DFT results

Task: estimate the r²SCAN result for a neutral germanium self-interstitial in GeSi<sub>8</sub>C (Imm2) (50-atom cell).
Answer: maximum host-atom displacement Δr<sub>max</sub> 2.308 Å

Task: estimate the PET-MAD-S 1.6 (machine-learned potential) result for gallium on the indium site in Pd<sub>2</sub>InSb (P-6m2) (1 in 8).
Answer: substitutional energy 0.16 eV

Q: What does AM05 give for barium on the yttrium site (15-fold site) in Mn5Si3-type Y<sub>5</sub>Si<sub>3</sub> (1 in 20) (remark: doubtful: it includes the strain energy of another functional's geometry)?
A: The substitutional energy is 1.78 eV.

Task: estimate the r²SCAN result for SnC<sub>2</sub>Si<sub>5</sub> (P-42m).
Answer: density 3.798 g/cm³, mean nearest-neighbor separation 2.078 Å, lattice parameter along the a axis 4.487 Å, c 6.147 Å and mean interatomic distance between carbon and its 4 nearest neighbouring atoms 1.892 Å

Task: estimate the MS-B86bl result for cerium on the niobium site (4-fold site) in tetragonal Nb<sub>4</sub>N<sub>3</sub> (5% Ce).
Answer: mean density of states in a window of roughly ±0.4 eV centred on E<sub>F</sub> 0.459 states/eV per atom

Task: estimate the DFT-LDA result for the neutral tellurium vacancy (site 3 of 4) in Mo<sub>3</sub>VSe<sub>4</sub>Te<sub>4</sub> (P1) (24-atom cell, from the pure elements) (remark: doubtful: it includes the strain energy of another functional's geometry).
Answer: E<sub>f</sub> 2.84 eV

Task: estimate the r²SCAN result for a PtAg<sub>3</sub>(311) slab (Pm-3m) (3.6 Å film) (remark: doubtful).
Answer: mean density of states in a window of roughly ±0.2 eV centred on E<sub>F</sub> 0.356 states/eV per atom

Task: estimate the GGA-PBEsol result for radium on the rubidium site (8-fold site) in Rb<sub>2</sub>HgGeSe<sub>4</sub> (I-4) (1 in 8).
Answer: theoretical maximum gap around the Fermi energy 1.098 eV and theoretical HOMO-LUMO energy gap ΔE<sub>HL</sub> 0.000 eV